r²SCAN predicts that Co<sub>3</sub>CuSb<sub>12</sub> (space group R-3) has a worst-axis resistivity scaling figure of merit ρ<sub>0</sub> × λ of 52.3 ×10⁻¹⁶ Ω m².

r²SCAN predicts that Y3Ni8Ga (space group R3m) has a worst-axis resistivity scaling figure of merit ρ<sub>0</sub> × λ of 19.7 ×10⁻¹⁶ Ω m².

r²SCAN predicts that Y<sub>2</sub>Ni<sub>3</sub> (space group Cmce) has a worst-axis resistivity scaling figure of merit ρ<sub>0</sub> × λ of 23.1 ×10⁻¹⁶ Ω m².

r2SCAN+rVV10 predicts that CaLaNi<sub>2</sub> (space group R3m) has a worst-axis resistivity scaling figure of merit ρ<sub>0</sub> × λ of 58.1 ×10⁻¹⁶ Ω m².

r²SCAN predicts that Ir<sub>6</sub>Ga<sub>5</sub>Al (space group Immm) has a worst-axis resistivity scaling figure of merit ρ<sub>0</sub> × λ of 19.9 ×10⁻¹⁶ Ω m².

r²SCAN gives Sr2Au7Ge (space group P-4m2) a worst-axis resistivity scaling figure of merit ρ<sub>0</sub> × λ of 35.9 ×10⁻¹⁶ Ω m².

r²SCAN predicts that Sc3AgAl3Sn2 (space group P-62m) has a worst-axis resistivity scaling figure of merit ρ<sub>0</sub> × λ of 28.9 ×10⁻¹⁶ Ω m².

r²SCAN predicts that Y<sub>2</sub>Co<sub>5</sub>Zn<sub>5</sub> (space group Pmmm) has a worst-axis resistivity scaling figure of merit ρ<sub>0</sub> × λ of 22.4 ×10⁻¹⁶ Ω m² and a transport spin polarization P<sub>t</sub> of 56 %.

r²SCAN gives La6MgSi2 (space group Immm) a worst-axis resistivity scaling figure of merit ρ<sub>0</sub> × λ of 56.0 ×10⁻¹⁶ Ω m² and a transport spin polarization P<sub>t</sub> of 8 %.

r²SCAN gives La2Pt4AlSn3 (space group P-4m2) a worst-axis resistivity scaling figure of merit ρ<sub>0</sub> × λ of 40.3 ×10⁻¹⁶ Ω m².

r²SCAN gives Sr2IrGa3 (space group P63/mmc) a worst-axis resistivity scaling figure of merit ρ<sub>0</sub> × λ of 29.2 ×10⁻¹⁶ Ω m².

r²SCAN predicts that ScTiIr (space group P-62m) has a worst-axis resistivity scaling figure of merit ρ<sub>0</sub> × λ of 24.4 ×10⁻¹⁶ Ω m².